Calculated properties

TPSS run on Ta3WAs4 in P-1 (remark: doubtful: it includes the strain energy of another functional's geometry) finished: energy per atom referenced to the Cc atomic arrangement = 2.603 meV atom⁻¹